DFT results

Task: estimate the TASK result for interstitial O near the interface of amorphous Al2O3 on bixbyite In2O3(001) (2.7 Å into the amorphous Al2O3 from interface 2, bonded to 1 Al + 1 In + 1 O at charge +2, bonded to 2 Al + 2 In at charge -2) (remark: one site in one model; includes a wider rearrangement of the stack; the defect moves or rebonds away from this site; not converged with the cell's size; its depth differs with its charge; the same calculation in HSE06 missed its lab check).
Answer: effective Hubbard correlation energy U of the defect at charge -1 1.02 eV